Simulation summary

Ba<sub>2</sub>CaGe<sub>3</sub>La<sub>3</sub>Sn<sub>3</sub> (C2, no. 5) by HSE06 (remark: doubtful: it includes the strain energy of another functional's geometry) -> formation energy from the elements -0.7 eV/atom